## BiSCl in P21/m
DD-RSH-CAM with spin-orbit coupling results
calculated band gap: 2.12 eV
lab value: BiSCl (SbSI type, Pnma): band gap = 1.89 eV

## Rh2SiTe2 in P-3m1
r2SCAN results
magnetization M: 0.00 Bohr magnetons per atom

## L12 Pt3Pb in Pm-3m, (110)-oriented surface
r2SCAN results
γ_surf: 1.14 J m⁻²

## Si: silicon with 2 As added and 3 Si removed, structure 2dba79
PBEsol results
energy difference ΔE with respect to the starting configuration: -0.88 eV